First-principles data

Crystal, Functional, Remark, log10(compensating charge concentration [cm^-3])
Be-doped BAs (10^18.75 cm⁻³) grown at 900 °C with an anion share of 0.5, "HSE (25% exact exchange, 33% in cubic BN) defect energies in mass action", an upper limit, 12
crystal of germanium grown at 700 °C with gallium impurities at a density of 10^20.04 cm⁻³, "HSE with exchange set by host (25% Si, 33% Ge)", an upper limit, 12
Na-doped SnS (10^18.56 cm⁻³) grown at 300 °C with an anion share of 1, our DFT code (r2SCAN), an upper limit, 12
"GaAs grown in a hydrogen ambient (10^−1 bar, 600 °C, anion share 0.38) with Zn at a doping level of 10^17.85 cm⁻³ and given a post-growth anneal at 400 °C", VASP (PBEsol with hybrid band edges), an upper limit, 12
Nb-doped WSe2 (10^20.3 cm⁻³) grown at 1100 °C with an anion share of 0.9, our DFT code (r2SCAN), an upper limit, 12
Be-doped GaP (10^17.1 cm⁻³) grown at 750 °C with an anion share of 0.4, our DFT code (r2SCAN), an upper limit, 12
"GaSb, doped with 10^19.6 cm⁻³ Zn, grown at 600 °C with anion share 0.5", our DFT code (r2SCAN), an upper limit, 12
"annealed B-doped Si (B content 10^19.88 cm⁻³, growth temperature 900 °C, hydrogen pressure during growth 10^−2.5 bar, annealing temperature 400 °C)", "HSE (25% exact exchange in Si, 33% in Ge) defect energies in mass action", an upper limit, 12
Be-doped BP (10^17.3 cm⁻³) grown at 850 °C with an anion share of 0.6, "HSE (25% exact exchange, 33% in cubic BN) defect energies in mass action", an upper limit, 12
Sb-doped MoTe2 (10^18.5 cm⁻³) grown at 650 °C with an anion share of 0, our DFT code (r2SCAN), an upper limit, 12
"CuGaO2, doped with 10^18.5 cm⁻³ Be, grown at 900 °C with anion share 1 and copper share 1", VASP (PBEsol with hybrid band edges), -, 19.77
crystal of silicon grown at 850 °C with boron impurities at a density of 10^15 cm⁻³, VASP (PBEsol with hybrid band edges), an upper limit, 12
Ta-doped WS2 (10^19 cm⁻³) grown at 900 °C with an anion share of 0, VASP (PBEsol with hybrid band edges), an upper limit, 12
"GaAs incorporating 50% GaSb and 10^18.17 zinc atoms per cm³, grown at 430 °C with anion share 0.6 under a hydrogen pressure of 10^−1 bar and subsequently heat-treated at 400 °C", HSE (33% exact exchange) defect energies in mass action, an upper limit, 12
"GeO2, doped with 10^15 cm⁻³ Al, grown at 1010 °C with anion share 1 and 10^0 bar of hydrogen, annealed at 1000 °C", our DFT code (r2SCAN), "hydrogen from H2 or its compound with the anion, whichever gives it the lower chemical potential; an upper limit", 12
Nb-doped MoS2 (10^19.5 cm⁻³) grown at 700 °C with an anion share of 0.7, VASP (PBEsol), an upper limit, 12
Na-doped SnO (10^17 cm⁻³) grown at 400 °C with an anion share of 1, our DFT code (r2SCAN), an upper limit, 12
Ge-doped GaAs (10^17 cm⁻³) grown at 800 °C with an anion share of 0, our DFT code (r2SCAN), an upper limit, 12
"MoSe2 with a MoTe2 content of 30% and niobium doping of 10^20.6 cm⁻³, for a growth temperature of 800 °C and an anion share of 0.6", VASP (PBEsol with hybrid band edges), an upper limit, 12
Nb-doped MoSe2 (10^19.4 cm⁻³) grown at 1100 °C with an anion share of 0.7, VASP (PBEsol), an upper limit, 12
4H-SiC with aluminum doping of 10^17.8 cm⁻³ for a growth temperature of 1600 °C and an anion share of 1, HSE06 defect energies in mass action, an upper limit, 12
"InAs incorporating 47% GaAs and 10^16.1 zinc atoms per cm³, grown at 500 °C with anion share 0.2 under a hydrogen pressure of 10^−1 bar and subsequently heat-treated at 400 °C", our DFT code (r2SCAN), an upper limit, 12
"Si, doped with 10^18.4 cm⁻³ Ga, grown at 850 °C", "HSE (25% exact exchange in Si, 33% in Ge) defect energies in mass action", an upper limit, 12
N-doped Cu2O (10^18 cm⁻³) grown at 880 °C with an anion share of 0.4, VASP (PBEsol with hybrid band edges), -, 19.02